Task: estimate the r2SCAN ΔSCF on r2SCAN+rVV10 geometries result for a surface Co atom (bonded to 2 H and 7 Si; 0.3 Å below the adsorbate-free surface's top heavy atom) beside reacted H2 (split into 2 × H (on Co and Si)) on adsorbate-free CoSi2(111) cut to expose an intact Si-Co-Si sandwich layer (adsorbate coverage of 0.91 per nm²) (remark: its lab check passed, but had no case like this; other products may be lower).
Answer: Co 2p3/2 CLS relative to the substrate component 0.10 eV, initial-state contribution to the substrate-referenced cobalt 2p3/2 binding-energy shift 0.29 eV and final-state relaxation term in BE(Co 2p3/2) − BE(substrate Co 2p3/2) -0.19 eV

Task: estimate the r2SCAN ΔSCF on r2SCAN+rVV10 geometries result for a surface Co atom (bonded to 9 Co, and to F of the adsorbate; 0.1 Å above the adsorbate-free surface's top heavy atom; one of 4 alike) beside reacted XeF2 (split into Xe (with no bond to the surface) and 2 × F (on Co)) on adsorbate-free Co (0001) facet (adsorbate coverage of 1.19 per nm²) (remark: its lab check passed, but had no case like this; other products may be lower; about the mean of a spin-split line).
Answer: Co 2p3/2 CLS relative to the substrate component -0.11 eV, initial-state contribution to the substrate-referenced cobalt 2p3/2 binding-energy shift -0.17 eV and final-state relaxation term in BE(Co 2p3/2) − BE(substrate Co 2p3/2) 0.06 eV